Calculated properties

When Cs3SO4Cl (P-43m) is calculated with SevenNet-0 (machine-learned potential) (remark: without LO-TO splitting), the maximum zone-center phonon frequency (no LO-TO splitting) is 981 1/cm. We ran DFT-PBEsol on AlV3O6 (R3) (remark: not the ground state; without LO-TO splitting) and found that its maximum zone-center phonon frequency (no LO-TO splitting) is 645 1/cm.